DFT results

methyl-terminated amorphous SiO2 with residual OH (2.8 Si-CH3 and 1.4 OH per nm²), a model of SiOCH, reaction Ru(dmbd)(CO)3 → Ru(dmbd)(CO)2* + CO (Ru(dmbd)(CO)3 = tricarbonyl(2,3-dimethylbutadiene)ruthenium) at a full inhibitor layer of bis(dimethylamino)dimethylsilane (bound by SiMe2(NMe2)2 + H* → SiC4H12N* + C2H7N; 0.7 per nm²), 1.45 nm² slab cell, gas phase at 10 Pa; transition-state theory on optB88-vdW//r2SCAN+rVV10 (remark: not checked against measurements; from a constrained structure, not a true saddle; one patch of a glass that a learned potential made; the constraint may raise the top; the slab may have a lower form; the true top may be higher; with estimated vibrations); log10 k_fwd (k_fwd in s⁻¹, adsorbed reactant) at 250 °C -14.4
amorphous Si3N4 with surface densities of 4.3 NH2 and 4.3 NH per nm², reaction RuO4 → RuO4* (in which the surface's Si-N bond parts) at a full inhibitor layer of octylphosphonic acid (bound by OctPO3H2 + NH2* → PC8H18O3* + NH3; 4.3 per nm²), less one molecule per cell,, 1.16 nm² slab cell, gas phase at 10 Pa; transition-state theory on HSE06-D3(BJ)//r2SCAN+rVV10 (remark: not checked against measurements; a structure isn't fully relaxed; from a constrained structure, not a true saddle; its edge-sharing tetrahedra may be unusually reactive; its electronic state is in doubt; one patch of a glass that a learned potential made; other bonds change too; the reference layer relaxed to a lower form; the slab has a lower form; with estimated vibrations); log10 k_fwd (k_fwd in s⁻¹, adsorbed reactant) at 250 °C -38.8